DFT results

optB86b-vdW gives L12 PtPd3 a mean density of states in a window of roughly ±0.2 eV centred on E_F of 1.921 states/eV per atom.

PET-MAD-S 1.6 (machine-learned potential) gives RuCuZn in P4/nmm, no. 129 a Hill-averaged shear modulus G_H of 66.04 GPa, an isotropic Young's modulus in the Voigt–Reuss–Hill (VRH) scheme of 173.4 GPa, an elastic stiffness constant C11 of 268.2 GPa, an elastic stiffness constant C12 of 88.87 GPa, an elastic stiffness constant C13 of 144.0 GPa and an elastic stiffness constant C33 of 149.8 GPa.

PBEsol predicts that MoAs in P4/nmm has an electron-phonon resistivity at 300 K of 22 μΩ cm.

PET-OMat-S+D3(BJ) (machine-learned potential) gives CsZnP in P-6m2, no. 187 a formation energy of -0.4 eV/atom.

HSE06 predicts that Ge5S2Se2Te in R3m, no. 160 has a formation energy of -0.1 eV/atom.

PBEsol predicts that LiBaSb in P63/mmc, no. 194 has a formation energy of -1.0 eV/atom.

optPBE-vdW gives AlGeTe3 in P-31m, no. 162 (fixed AlSiTe3 cell) (remark: without LO-TO splitting) a maximum zone-center phonon frequency (no LO-TO splitting) of 284 cm-1.

MACE-MPA-0 (machine-learned potential) gives NbVSi in P4/nmm, no. 129 a mean atomic volume of 15 Å³ per atom.